Calculated properties

Formula; Symmetry; Case; Method; Result
tetragonal Cs2SnCl3Br; I4mm; -; DFT (LDA); computed smallest direct gap 1.419 eV
cubic BaMgLaTaO6; F-43m; -; DFT-HSE06; computed smallest direct gap 5.128 eV
triclinic C10H6S2; P-1; pressure: 1 GPa; HSE06+D3; computed smallest direct gap 3.228 eV
orthorhombic Cs2Cu2ZrTe4; C222; -0.75% isotropic strain within the (001) plane; revM11; computed smallest direct gap 6.776 eV
monoclinic HfZrSi4C6; Cm; -1% isotropic strain within the (001) plane; GW (G₀W₀@r²SCAN); computed smallest direct gap 1.005 eV
rhombohedral KIrS2; R-3m; -; GW (G₀W₀@HSE06); computed smallest direct gap 2.624 eV
Ba3As2O8; R-3m; on the lattice of Ba3Nb2O8; DFT-HSE06; "computed smallest direct gap 5.967 eV; hole mass (harmonic mean over directions) 2.583 m_e"
rhombohedral ordered PbS0.25Te0.75; R-3m; +3% isotropic strain within the (0001) plane; GW (G₀W₀@r²SCAN); computed smallest direct gap 0.792 eV